Within DFT-LDA, Nb5Ga4 [P63/mcm] is found to have a ρ_calc of 8.65 g/cm^3, an energy relative to competing phases of 10 meV/atom and a D(E_F) of 0.46 per eV per atom. Sn3Pb3Mn10 [No. 189] was studied in DFT (r2SCAN), where its ρ_calc equals 7.97 g/cm^3, its energy relative to competing phases equals 183 meV/atom, its cohesive energy equals 3.02 eV per atom and its D(E_F) equals 0.58 per eV per atom. 1T-chromium diselenide was studied in optB86b-vdW, where its ρ_calc equals 5.85 g/cm^3, its energy relative to competing phases equals 26 meV/atom and its D(E_F) equals 0.57 per eV per atom. Within DFT (r2SCAN), tantalum monophosphide [No. 109] is found to have a ρ_calc of 11.19 g/cm^3, an energy relative to competing phases of -189 meV/atom, a cohesive energy of 6.67 eV per atom and a D(E_F) of 0.04 per eV per atom. In the lab, it shows a density of 11.15 g/cm³ (tetragonal, theoretical density). Within DFT (r2SCAN), W15Mo16Mn [F-43m] is found to have a ρ_calc of 14.37 g/cm^3, an energy relative to competing phases of 22 meV/atom, a cohesive energy of 6.64 eV per atom and a D(E_F) of 0.43 per eV per atom. LaBaH5 [No. 109] was studied in DFT (r2SCAN), where its ρ_calc equals 4.61 g/cm^3, its energy relative to competing phases equals 14 meV/atom and its cohesive energy equals 3.17 eV per atom. WV7 [No. 166] was studied in DFT (r2SCAN), where its ρ_calc equals 8.19 g/cm^3, its energy relative to competing phases equals 9 meV/atom, its cohesive energy equals 5.11 eV per atom and its D(E_F) equals 1.18 per eV per atom. AgGeAsSe [R3m] was studied in r2SCAN+rVV10, where its ρ_calc equals 5.70 g/cm^3, its energy relative to competing phases equals 93 meV/atom, its cohesive energy equals 3.31 eV per atom and its D(E_F) equals 0.11 per eV per atom. Within DFT (r2SCAN), silver zinc phosphate [No. 14] is found to have a ρ_calc of 4.53 g/cm^3, an energy relative to competing phases of -9 meV/atom and a cohesive energy of 4.51 eV per atom. Within r2SCAN+rVV10, Au2O7Se2 [No. 32] is found to have a ρ_calc of 7.03 g/cm^3, an energy relative to competing phases of 5 meV/atom and a cohesive energy of 3.50 eV per atom. IrS4 [C2/m] was studied in DFT (r2SCAN), where its ρ_calc equals 5.39 g/cm^3, its energy relative to competing phases equals 96 meV/atom and its cohesive energy equals 3.99 eV per atom. Within r2SCAN+rVV10, HfZnCl6 [No. 163] is found to have a ρ_calc of 3.86 g/cm^3, an energy relative to competing phases of 0 meV/atom and a cohesive energy of 3.92 eV per atom. AuLiS [No. 70] was studied in r2SCAN+rVV10, where its ρ_calc equals 7.01 g/cm^3, its energy relative to competing phases equals -2 meV/atom and its cohesive energy equals 3.63 eV per atom. Y4AgS2 [Cmcm] was studied in DFT (r2SCAN), where its ρ_calc equals 5.12 g/cm^3, its energy relative to competing phases equals 1 meV/atom, its cohesive energy equals 5.02 eV per atom and its D(E_F) equals 0.47 per eV per atom. Mn3BaO6 [No. 5] was studied in DFT (r2SCAN), where its ρ_calc equals 5.44 g/cm^3, its energy relative to competing phases equals 75 meV/atom and its cohesive energy equals 5.16 eV per atom. Mg8Pb [I4/mmm] was studied in DFT (r2SCAN), where its ρ_calc equals 3.21 g/cm^3, its energy relative to competing phases equals 31 meV/atom, its cohesive energy equals 1.86 eV per atom and its D(E_F) equals 0.37 per eV per atom. Ti3TaC [C2/m] was studied in DFT (r2SCAN), where its ρ_calc equals 7.39 g/cm^3, its energy relative to competing phases equals 100 meV/atom, its cohesive energy equals 6.28 eV per atom and its D(E_F) equals 1.02 per eV per atom. Within DFT (r2SCAN), Cu2PbSiS4 [No. 154] is found to have a ρ_calc of 5.10 g/cm^3, an energy relative to competing phases of 16 meV/atom and a cohesive energy of 3.96 eV per atom. Experimentally, Cu2PbSiS4 (α, trigonal) has a density of 5.0664 g/cm³ (calculated from X-ray cell). Within DFT (PBEsol), ScAuGe [P63mc] is found to have a ρ_calc of 9.57 g/cm^3, an energy relative to competing phases of -41 meV/atom and a D(E_F) of 0.21 per eV per atom. Mg2SnSiAs4 [I-4] was studied in r2SCAN+rVV10, where its ρ_calc equals 4.08 g/cm^3, its energy relative to competing phases equals 3 meV/atom and its cohesive energy equals 3.42 eV per atom. Within DFT (r2SCAN), LiAsO3 [R3c] is found to have a ρ_calc of 5.04 g/cm^3, an energy relative to competing phases of 148 meV/atom and a cohesive energy of 4.14 eV per atom. Measurements on LiAsO3 (C2/c) find a density of 3.66 g/cm³ (single crystal, pycnometry). Within r2SCAN+rVV10, GeSiS4 [No. 82] is found to have a ρ_calc of 2.82 g/cm^3, an energy relative to competing phases of -1 meV/atom and a cohesive energy of 4.09 eV per atom. CdMgGe2As4 [No. 82] was studied in r2SCAN+rVV10, where its ρ_calc equals 4.90 g/cm^3, its energy relative to competing phases equals 6 meV/atom and its cohesive energy equals 3.18 eV per atom. AgTmS2 [No. 109] was studied in hybrid DFT (HSE06), where its ρ_calc equals 6.60 g/cm^3 and its energy relative to competing phases equals 18 meV/atom. Within DFT (r2SCAN), PtZrLa [No. 129] is found to have a ρ_calc of 9.07 g/cm^3, an energy relative to competing phases of -39 meV/atom, a cohesive energy of 6.01 eV per atom and a D(E_F) of 0.78 per eV per atom. Within DFT (r2SCAN), Gd2Ba2O5 [No. 99] is found to have a ρ_calc of 6.52 g/cm^3, an energy relative to competing phases of 105 meV/atom and a cohesive energy of 6.14 eV per atom. Within DFT (r2SCAN), ThSr2O4 [No. 55] is found to have a ρ_calc of 6.56 g/cm^3, an energy relative to competing phases of 28 meV/atom and a cohesive energy of 6.46 eV per atom. Within DFT (r2SCAN), TlSc3N [No. 221] is found to have a ρ_calc of 6.65 g/cm^3, an energy relative to competing phases of -110 meV/atom, a cohesive energy of 5.00 eV per atom and a D(E_F) of 0.46 per eV per atom. Within DFT (r2SCAN), Eu2Ge [No. 62] is found to have a ρ_calc of 7.04 g/cm^3, an energy relative to competing phases of -34 meV/atom, a cohesive energy of 3.48 eV per atom and a D(E_F) of 0.28 per eV per atom. LiPdAu2O4 [P2/m] (no spin) was studied in DFT (r2SCAN), where its ρ_calc equals 9.91 g/cm^3, its cohesive energy equals 3.61 eV per atom and its D(E_F) equals 0.198 per eV per atom. Within DFT (r2SCAN), Bi8AgPd7Y8 [No. 216] is found to have a ρ_calc of 8.89 g/cm^3, an energy relative to competing phases of 42 meV/atom, a cohesive energy of 4.42 eV per atom and a D(E_F) of 0.22 per eV per atom. Y4Al3Si [Imm2] was studied in DFT (r2SCAN), where its ρ_calc equals 3.99 g/cm^3, its energy relative to competing phases equals 5 meV/atom, its cohesive energy equals 4.59 eV per atom and its D(E_F) equals 0.49 per eV per atom.